Simulation summary

According to GGA-PBEsol, Pu2O2ICl (space group P4mm) has a density of 9.331 g/cm³, a mean distance to the nearest neighbour of 2.579 Å, a mean distance from Cl to its 18 nearest neighbours of 3.510 Å and a mean distance from I to its 18 nearest neighbours of 3.668 Å. At the PET-OMat-S (machine-learned potential) level, SrTe3 (space group P-421m) shows a formation energy of -0.8 eV/atom.